BeGeCTe in I212121 by DFT (r2SCAN) → longest Te bond length in the first coordination shell 2.593 angstrom
monoclinic Cd4SeTe3 in Cm, under biaxial strain of +1.2% in the (100) plane by DFT (r2SCAN) → longest Te bond length in the first coordination shell 2.872 angstrom, out-of-plane strain normal to (100) -0.954 %
monoclinic VPtTe4 in P2/m, -0.75% [001] uniaxial strain by PBE+D3(BJ) → longest Te bond length in the first coordination shell 2.741 angstrom, mean transverse strain ε_trans 0.319 %
monoclinic Sn2STe in Cm, -3% [100] uniaxial strain by DFT-PBEsol → longest Te bond length in the first coordination shell 3.114 angstrom, mean transverse strain ε_trans 1.033 %
monoclinic WSeTe in Pm, under biaxial strain of -1% in the (001) plane by PBE+D3(BJ) → longest Te bond length in the first coordination shell 2.813 angstrom, out-of-plane strain normal to (001) 1.024 %
TeSe5 in C2, +1.2% biaxial strain in the (001) plane by PBE+D3(BJ) → longest Te bond length in the first coordination shell 2.634 angstrom, out-of-plane strain normal to (001) -0.706 %
orthorhombic WMo3S6Te2 in Imm2, under biaxial strain of -1.5% in the (010) plane by r2SCAN+D3(BJ) → longest Te bond length in the first coordination shell 2.704 angstrom, out-of-plane strain normal to (010) 0.636 %
monoclinic HfSeTe in C2/m, -0.5% [010] uniaxial strain by PBE+D3(BJ) → longest Te bond length in the first coordination shell 2.885 angstrom, mean transverse strain ε_trans 0.084 %
Al4Se3Te3 in P2/m, +0.75% biaxial strain in the (001) plane by PBE+D3(BJ) → longest Te bond length in the first coordination shell 2.876 angstrom, out-of-plane strain normal to (001) -0.909 %
WTe2 in Pmn21, -3.6% biaxial strain in the (001) plane by r2SCAN+D3(BJ) → longest Te bond length in the first coordination shell 2.785 angstrom, out-of-plane strain normal to (001) 2.897 %
Pt2S2SeTe in Cm, -2% uniaxial strain along [100] by DFT (LDA) → longest Te bond length in the first coordination shell 2.637 angstrom, mean transverse strain ε_trans 0.429 %
monoclinic Cd4ZnHgTe6 in Pm, +2.25% [010] uniaxial strain by DFT (r2SCAN) → longest Te bond length in the first coordination shell 2.867 angstrom, mean transverse strain ε_trans -0.744 %
In4S3Te3 in C2/m, +2% biaxial strain in the (100) plane by r2SCAN+rVV10 → longest Te bond length in the first coordination shell 3.128 angstrom, out-of-plane strain normal to (100) -2.169 %
TiPtTe4 in P2/m, at 6 GPa by PBE+D3(BJ) → longest Te bond length in the first coordination shell 2.741 angstrom, relative change in volume ΔV/V0 -8.781 %
orthorhombic Zn3CTe in Pmmm, at 16 gigapascals by DFT (LDA) → longest Te bond length in the first coordination shell 2.577 angstrom, relative change in volume ΔV/V0 -12.25 %
monoclinic Zn3STe2 in Cm, under biaxial strain of -1.5% in the (010) plane by DFT-PBE → longest Te bond length in the first coordination shell 2.709 angstrom, out-of-plane strain normal to (010) 1.091 %